Simulation summary

At the PET-OMAD-S (machine-learned potential) level, ordered In<sub>0.6</sub>Ga<sub>0.4</sub>N (space group R3m) shows an incompressibility of 145 GPa. At the SevenNet-l3i5 (machine-learned potential) level, LiTi<sub>2</sub>Ir<sub>3</sub> (space group P4/mmm) shows an incompressibility of 233 GPa. According to PBEsol, In<sub>6</sub>BiSb<sub>2</sub>Te<sub>2</sub>Se (space group C2/m) has an incompressibility of 53 GPa. According to PBEsol, Na<sub>3</sub>AuO (space group Pm-3m) has an incompressibility of 35 GPa.